## amorphous In-Zn oxide (In:Zn = 2:1), In atom (bonded to 4 O; to 5 O without the defect; 2.64 Å from the defect) at an O vacancy holding one H (charge +1; as H on metal; the missing O was bonded to 3 In and 1 Zn; nearest metals Zn at 1.8 Å, In at 2.1 Å, In at 2.3 Å, In at 2.6 Å and In at 3.4 Å)
DFT-r2SCAN results
remark: such values missed their lab check, which had only other elements; a learned potential made the glass
quadrupole coupling C_Q of ¹¹⁵In: 362 MHz
field-gradient asymmetry η: 0.80

## aqueous conversion of [Hg(C6H5N3)(OH)(H2O)2]⁺ (distorted seesaw, singlet, ligand bound by 1 ring N, protonated at ring N) to [Hg(C6H5N3)(OH)]⁺ (linear, singlet, ligand bound by 1 ring N, protonated at ring N), balanced by liquid water; ligand, in any protonation state: benzotriazole
LC-ωPBE-D3(BJ)/SMD//B3LYP-D4 with no outer waters results
remark: not checked against measurements
standard Gibbs energy change at 25 °C: -18.4 kJ/mol